DFT results

IK, (001) surface slab, thickness ≈ 10 Å
functional: PBEsol
lattice parameter a: 4.944 angstrom
⟨dNN⟩: 3.474 angstrom
height difference Δz between the highest and lowest atoms: 7.056 angstrom

trigonal Cu4NaS4 in P-3m1, trigonal
functional: PBE
lattice parameter a: 3.834 angstrom
cell parameter along the c axis: 12.23 angstrom
ρ_calc: 4.322 g/cm^3
⟨dNN⟩: 2.312 angstrom
mean nearest-neighbour (NN) distance of sulfur for a coordination number of 4: 2.273 angstrom
experiment: a = 3.83, c = 12.07 Å

rhombohedral ordered Na0.8Li0.2F in R-3m, rhombohedral, K dopant on a Na site (K_Na) (site 1 of 2), on 1 of 12 sublattice sites
functional: PBEsol
lattice parameter a: 3.234 angstrom
cell parameter along the c axis: 39.86 angstrom
mean distance between the dopant and its 6 nearest neighbours: 2.472 angstrom
change in average atomic volume: 3.510 %

trigonal Al5As3GaP3 in P3m1, trigonal, O dopant on a P site (O_P) (site 1 of 3), on 1 of 9 sublattice sites
functional: r²SCAN
lattice parameter a: 3.914 angstrom
cell parameter along the c axis: 19.06 angstrom
mean distance between the dopant and its 4 nearest neighbours: 2.244 angstrom
change in average atomic volume: -2.040 %

Ni4SiGe3 in Pm
functional: PBE
lattice parameter a: 5.350 angstrom
b-axis length: 3.444 angstrom
cell parameter along the c axis: 5.798 angstrom
lattice angle β of the conventional cell: 90.00 °

Ti3CN2 in P-3m1, P substituting for N, 12.5% P
functional: PBE
lattice parameter a: 3.074 angstrom
cell parameter along the c axis: 7.528 angstrom
mean distance between the dopant and its 6 nearest neighbours: 2.316 angstrom
change in average atomic volume: 4.919 %

In in Im-3m, Pb substituting for In, 1 in 32
functional: PBE
lattice parameter a: 3.827 angstrom
mean distance between the dopant and its 8 nearest neighbours: 3.366 angstrom
change in average atomic volume: 0.734 %

monoclinic Pt3S2Se6Ta in Pm, monoclinic, N dopant on a S site (N_S) (next to 2 Pt and 1 Ta), on 1 of 6 sublattice sites
functional: PBE+D3(BJ)
lattice parameter a: 8.249 angstrom
b-axis length: 3.604 angstrom
cell parameter along the c axis: 8.209 angstrom
mean distance between the dopant and its 3 nearest neighbours: 2.080 angstrom
change in average atomic volume: -0.674 %

rhombohedral CIn2S in R3m, rhombohedral, Hg dopant on an In site (Hg_In) (3-fold site), with 25% mercury
functional: PBEsol
lattice parameter a: 3.783 angstrom
cell parameter along the c axis: 20.23 angstrom
mean distance between the dopant and its 3 nearest neighbours: 2.219 angstrom
change in average atomic volume: 1.425 %

trigonal Al3Pt2 in P-3m1, trigonal, In dopant on an Al site (In_Al) (11-fold site), on 1 of 18 sublattice sites
functional: r²SCAN
lattice parameter a: 4.221 angstrom
cell parameter along the c axis: 5.234 angstrom
mean distance between the dopant and its 11 nearest neighbours: 2.883 angstrom
change in average atomic volume: 1.487 %

hexagonal Si3Ta5 in P63/mcm, hexagonal, Nb dopant on a Ta site (Nb_Ta) (8-fold site), on 1 of 20 sublattice sites
functional: PBEsol
lattice parameter a: 7.469 angstrom
cell parameter along the c axis: 5.219 angstrom
mean distance between the dopant and its 8 nearest neighbours: 2.628 angstrom
change in average atomic volume: -0.007 %

tetragonal AsNbSi in P4/nmm, tetragonal, vanadium dopant on a Nb site, on 1 of 8 sublattice sites
functional: r²SCAN
lattice parameter a: 3.490 angstrom
cell parameter along the c axis: 7.866 angstrom
mean distance between the dopant and its 9 nearest neighbours: 2.642 angstrom
change in average atomic volume: -1.339 %